Computed values

RhH(CO)4* dissociation to Rh(CO)4* + H* on NH/Rh(111) with 6.0 NH species/nm², A = 1.01 nm²; harmonic transition-state theory on rev-vdW-DF2 (remark: this method missed its lab check on clean surfaces' barriers; the layer rearranges into a higher form than its reference, and a lower one may exist; may be too fast, as any rise to the separated fragments isn't counted); log10 of the reactive sticking probability at 300 °C, assuming no blocking by the layer 0.0
CH3CH(CH3)OH* dissociation to CH3CH(CH2)OH* + H* on PF3/Mo(110) with 3.6 PF3 species/nm², A = 1.12 nm²; harmonic transition-state theory on r²SCAN+rVV10//rev-vdW-DF2 (remark: the same calculation in rev-vdW-DF2 missed its lab check on clean surfaces' barriers; any barrier to entering the layer is left out; may be too fast, as any rise to the separated fragments isn't counted); log10 of the reactive sticking probability at 300 °C, assuming no blocking by the layer 0.0
transfer of one chlorine atom from AlCl3* to the surface, leaving AlCl2*, on NiAl(110) (Al/Ni-terminated, 8.5 preadsorbed CO/nm²), A = 0.94 nm²; harmonic transition-state theory on optB88-vdW//rev-vdW-DF2 (remark: the same calculation in rev-vdW-DF2 missed its lab check on clean surfaces' barriers; the barrier may be too high, as the path starts above the reactants' lowest state; the saddle has no imaginary mode on a rigid slab; any barrier to entering the layer is left out; may be too fast, as any rise to the separated fragments isn't counted); log10 of the reactive sticking probability at 300 °C, assuming no blocking by the layer -2.6
reaction Ir(EtCp)(chd)* → Ir(cyclo[C(CHCH3)CHCHCHCH])(chd)* + H* on Ir(111) precovered with 5.6 NH per nm², 1.61 nm² cell, chd: 1,3-cyclohexadiene; harmonic transition-state theory on rev-vdW-DF2 (remark: this method missed its lab check on clean surfaces' barriers; the barrier may be too high, as the path starts above the reactants' lowest state; counts from the reactant's rearranged layer; the top may be too high, as its layer is in a higher form than the reactant's; the search may have missed a lower arrangement of the layer; may be too fast, as any rise to the separated fragments isn't counted); log10 of the reactive sticking probability at 300 °C, assuming no blocking by the layer -9.7
reaction Ru(cymene)(chd)* → Ru(cyclo[C(C(CH3)2)CHCHC(CH3)CHCH])(chd)* + H* on Ru(0001) precovered with 7.5 O per nm², 1.59 nm² cell, chd: 1,3-cyclohexadiene, cymene: p-cymene; harmonic transition-state theory on rev-vdW-DF2 (remark: this method missed its lab check on clean surfaces' barriers; any barrier to entering the layer is left out; may be too fast, as any rise to the separated fragments isn't counted); log10 of the reactive sticking probability at 300 °C, assuming no blocking by the layer -0.1
reaction RuCp2* → Ru(Cp)* + (Cp)* on Al-terminated RuAl(100) precovered with 3.1 CH3CH(CH2)CH3 per nm², A = 1.61 nm²; harmonic transition-state theory on RPBE//rev-vdW-DF2 (remark: DFT didn't follow the whole path; may be too fast, as any rise to the separated fragments isn't counted); log10 of the reactive sticking probability at 300 °C, assuming no blocking by the layer -42.6
the reaction Ni(iPr-amd)2* → Ni(iPr-amd)* + iPr-amd* on Ni/Si-terminated NiSi(111) precovered with 3.9 I per nm², 1.54 nm² cell, iPr-amd: N,N'-diisopropylacetamidinate; harmonic transition-state theory on RPBE//rev-vdW-DF2 (remark: the surface itself rearranges; the layer rearranges into a higher form than its reference, and a lower one may exist; close to its periodic image, so may depend on the cell's size; the path may rise further; a lower path may have been missed; getting through the layer probably has a higher barrier; only an estimate, as no saddle converged; may be too fast, as any rise to the separated fragments isn't counted); log10 of the reactive sticking probability at 300 °C, assuming no blocking by the layer -47.3
dissociation of adsorbed AlH(CH3)2 into adsorbed AlH(CH3) and CH3 on Al-terminated Al3Ti(110) with 15.0 preadsorbed F atoms per nm², A = 1.4 nm²; harmonic transition-state theory on optB88-vdW//rev-vdW-DF2 (remark: the same calculation in rev-vdW-DF2 missed its lab check on clean surfaces' barriers; the layer has a lower arrangement that the search missed; the barrier may be too high, as the path starts above the reactants' lowest state; the saddle has no imaginary mode on a rigid slab; the surface itself rearranges; the layer rearranges into a higher form than its reference, and a lower one may exist; may include a further rebuilding of the surface; the saddle is mainly another motion than the bond's breaking); log10 of the reactive sticking probability at 300 °C, assuming no blocking by the layer -11.4
MoBr4(ads) → MoBr3(ads) + Br(ads) on Mo3Si(110) (Si termination, Cl precoverage 7.4 nm⁻²), A = 1.35 nm²; harmonic transition-state theory on optB88-vdW//rev-vdW-DF2 (remark: the same calculation in rev-vdW-DF2 missed its lab check on clean surfaces' barriers; the layer rearranges into a higher form than its reference, and a lower one may exist; any barrier to entering the layer is left out; may be too fast, as any rise to the separated fragments isn't counted); log10 of the reactive sticking probability at 300 °C, assuming no blocking by the layer -0.8
SiH2I2(ads) → SiHI2(ads) + H(ads) on TaSi2(10-12) (Si termination, Cl precoverage 9.2 nm⁻²), A = 1.53 nm²; harmonic transition-state theory on optB88-vdW//rev-vdW-DF2 (remark: the same calculation in rev-vdW-DF2 missed its lab check on clean surfaces' barriers; the layer has a lower arrangement that the search missed; the surface itself rearranges; counts from the reactant's rearranged layer; the top may be too high, as its layer is in a higher form than the reactant's; may include a further rebuilding of the surface; the layer is metastable); log10 of the reactive sticking probability at 300 °C, assuming no blocking by the layer -17.3
the reaction SiH2I2* → SiH2I* + I* on Si-terminated PtSi(011) (axes b < a < c) precovered with 17.7 Pt per nm², 1.58 nm² cell; harmonic transition-state theory on optB88-vdW//rev-vdW-DF2 (remark: the same calculation in rev-vdW-DF2 missed its lab check on clean surfaces' barriers; the saddle is mainly another motion than the bond's breaking; further bonds break past the saddle); log10 of the reactive sticking probability at 300 °C 0.0
splitting of surface-bound HCl into surface-bound Cl and H on (112)-oriented, Si-terminated tetragonal WSi2 predosed with fluorine to a surface density of 12.1 atoms/nm², A = 1.24 nm²; harmonic transition-state theory on RPBE//rev-vdW-DF2 (remark: the layer has a lower arrangement that the search missed; the surface itself rearranges; the layer rearranges into a higher form than its reference, and a lower one may exist; the search may have missed a lower arrangement of the layer; may include a further rebuilding of the surface; the saddle is mainly another motion than the bond's breaking); log10 of the reactive sticking probability at 300 °C, assuming no blocking by the layer -13.6
formation of SiH2Br* and H* from adsorbed SiH3Br on (010)-oriented ScSi with Sc/Si surface termination (Miller indices for c < a < b); harmonic transition-state theory on RPBE//rev-vdW-DF2 (remark: it probably has a faster way to split; no saddle was found on the path); log10 of the reactive sticking probability at 300 °C 0.0
reaction Cu(P(CH3)3)(acac)* → Cu(CH3C(O)CHC(CH2)O)(P(CH3)3)* + H* on Al-terminated θ-CuAl2(001) precovered with 5.5 CH3 per nm², 1.83 nm² cell, acac: acetylacetonate; harmonic transition-state theory on optB88-vdW//rev-vdW-DF2 (remark: the same calculation in rev-vdW-DF2 missed its lab check on clean surfaces' barriers; the surface itself rearranges; the layer rearranges into a higher form than its reference, and a lower one may exist; may be too fast, as any rise to the separated fragments isn't counted); log10 of the reactive sticking probability at 300 °C, assuming no blocking by the layer 0.0
elementary reaction SiH2Cl2* → SiH2Cl* + Cl* on the Si-terminated (111) surface of C54-phase TiSi2 at a preadsorbed I coverage of 5.9 nm⁻², A = 1.36 nm²; harmonic transition-state theory on optB88-vdW//rev-vdW-DF2 (remark: the same calculation in rev-vdW-DF2 missed its lab check on clean surfaces' barriers; the layer has a lower arrangement that the search missed; the surface itself rearranges; counts from the reactant's rearranged layer; the saddle is mainly another motion than the bond's breaking); log10 of the reactive sticking probability at 300 °C, assuming no blocking by the layer -12.8